Calculated properties

Calculations on a 2D form of CoTeBr (space group Pmmn) (2 monolayers) with r2SCAN yield a magnetization M of 0.04 μB/atom.

With HSE06, we obtain for the (11-20) surface of CsCrVCl6 (space group P312) (6.2 Å film) a magnetization M of 0.67 μB/atom.